Computed values

compound, symmetry, system, method, remark, result
Pd7GaAs2Te2, I4/mmm, "Se substituting for Te, 1 in 4", r2SCAN-L, -, average DOS within approximately ±0.4 eV of the Fermi level 0.358 states/eV per atom
Ca₃Ir₂Si₄, No. 12, -, r²SCAN, -, average DOS within approximately ±0.4 eV of the Fermi level 0.389 states/eV per atom
TiAgZn₆, No. 123, "magnesium dopant on a titanium site (Mg(Ti)), 1/4 substitution", HSE06, -, average DOS within approximately ±0.4 eV of the Fermi level 0.277 states/eV per atom
BaPtIn2, P21/m, -, TASK, -, average DOS within approximately ±0.4 eV of the Fermi level 0.383 states/eV per atom
Co2NiCuAl4, P4mm, "Ir substituting for Co (site 2 of 2), 1 in 8", r²SCAN, -, average DOS within approximately ±0.4 eV of the Fermi level 0.309 states/eV per atom; spin polarisation of the electronic states near the Fermi level 21.47 %; net spin magnetic moment per cell 2.321 Bohr magnetons; maximum atom-resolved spin moment 0.679 Bohr magnetons
PdCuIn₄, No. 123, -, LDA, doubtful, average DOS within approximately ±0.4 eV of the Fermi level 0.347 states/eV per atom
Ru4Co7Ni, P3m1, "Cu substituting for Ru (site 3 of 4), 25% Cu", N12, -, average DOS within approximately ±0.4 eV of the Fermi level 1.277 states/eV per atom; spin polarisation of the electronic states near the Fermi level -22.45 %; net spin magnetic moment per cell 9.697 Bohr magnetons; maximum atom-resolved spin moment 1.632 Bohr magnetons
Cu3SbTe4, I-42m, "neutral Cu vacancy (site 1 of 2), 40-atom cell", r2SCAN+SOC, -, average DOS within approximately ±0.4 eV of the Fermi level 0.343 states/eV per atom